Simulation summary

At the transition-state theory on RPBE//r2SCAN+rVV10 level, the reaction O-Zr(NMe2)(OH)2* + H2O → O-Zr(OH)3* + HNMe2 (co-reactant's ligand exchange; following O-H* + Zr(NMe2)4 → O-Zr(NMe2)3* + HNMe2 and then O-Zr(NMe2)3* + H2O → O-Zr(NMe2)2(OH)* + HNMe2 and then O-Zr(NMe2)2(OH)* + H2O → O-Zr(NMe2)(OH)2* + HNMe2; the grafted Zr is bonded to one O and one OH of the surface) on α-cristobalite SiO2(101) with 4.9 single silanols per nm² (1.63 nm² cell) (remark: r2SCAN+rVV10 missed its lab check on barriers) shows a log10 k for the surface reaction of the adsorbed reactant (k in s⁻¹, 100 °C) of 8.6, a log10 k for the surface reaction of the adsorbed reactant (k in s⁻¹, 200 °C) of 9.7, a log10 k for the surface reaction of the adsorbed reactant (k in s⁻¹, 300 °C) of 10.4 and a log10 k for the surface reaction of the adsorbed reactant (k in s⁻¹, 400 °C) of 10.9.